Within r²SCAN, Co substituting for Si at the coincidence interface of B20 CoSi(001) with Ru(0001) (most stable site, one antisite atom per 0.96 nm², matched at 5:15 surface cells, rotated by 11.6°, Ru strained by 2.5% and -1.4%) (remark: an idealized interface, with no sites tried inside the Ru; the host has moments that may be an artifact; the interface was relaxed in a higher electronic state) is found to have a shortest Co-Co distance from the antisite atom of 2.26 Å, a shortest Co-Si distance from the antisite atom of 2.36 Å, a shortest Co-Ru distance from the antisite atom of 2.77 Å, a Bader charge of the Co antisite atom of 0.11 e, a Hirshfeld magnetic moment of the Co antisite atom of 1.69 μB and a Voronoi volume of the Co antisite atom of 11.6 Å³.